Simulation summary

At the DFT (r2SCAN) level, SrPdZn2Ga (#44) shows a formation energy of -0.48 eV per atom.